Computed values

[PBEsol] Al2InN4Sc (P2/m): ΔHf = -1.07 eV per atom
[r2SCAN] GaIn3As2PSb (Pm): ΔHf = -0.29 eV per atom
[HSE06] AsGaIn2P2 (Cm) (remark: doubtful: it includes the strain energy of another functional's geometry): ΔHf = -0.04 eV per atom
[PBEsol] CInVZr (P-3m1): ΔHf = -0.55 eV per atom